| compound | space group | functional | remark | highest polar longitudinal optical phonon frequency [cm^-1] |
|---|---|---|---|---|
| InCrMo2O8 | P-3m1 | r2SCAN+U and HSE06 | has imaginary modes | 970 |
| Mg2MnO4 | Cmmm | r2SCAN+U and HSE06 | - | 737 |
| aluminate sodalite Cd4Al6O12Te | - | r2SCAN | - | 889 |
| Ca2Ru7O18 | P-1 | PBEsol+U | - | 779 |